Calculated properties

DFT (PBE) gives Hf2ZrSiO8 in Cm, #8 (at 10 GPa) an average volume per atom of 11.5 Å³ per atom.